DFT results

PET-OMAD-S (machine-learned potential) gives the tantalum vanadium nitride TaVN2 (P-6m2) ((0001)-plane biaxial strain: +2%, cell clamped out of plane) a lowest optical phonon frequency at Γ (imaginary shown as negative) of 200.4 cm^-1. MACE-MPA-0 (machine-learned potential) gives a freestanding sheet of Sn4S5Te2Se (both in-plane lattice constants changed by -0.5%) an energy relative to the unstrained structure of 0.494 meV per atom and a mean normal membrane stress (tension positive) of -0.378 N/m. HSE06@PBE gives ordered Hf0.5Zr0.5O2 (C2/m) a theoretical direct band gap of 5.486 eV. DFT (PBEsol) gives the lead telluride PbTe (P6_3/mmc) (remark: doubtful: it includes the strain energy of another functional's geometry) a relative energy (rocksalt phase = 0) of 41.02 meV per atom. DFT (PBE) predicts that the hafnium tantalum vanadium silicide HfTaV2Si4 (Pmmm) has a DOS near EF (about ±0.2 eV) of 0.613 states/eV per atom. DFT (PBEsol) predicts that ZrHf2Si3N8 (P1) (+1% (010) biaxial strain) has a longest center-to-vertex distance in the Zr coordination polyhedron of 2.215 Å and a strain component in the direction normal to (010) of -0.720 %. PET-OMat-S (machine-learned potential) gives ordered Hf0.5Zr0.5N (Fdd2) a formation energy of -1.8 eV atom⁻¹. DFT (PBE) gives wurtzite MgO (P63mc) (+4.5% shear strain between [11-20] and [1-100]) a theoretical Eg of 3.1 eV. Experimentally, unstrained MgO (Fm-3m) has a band gap of 7.83 eV.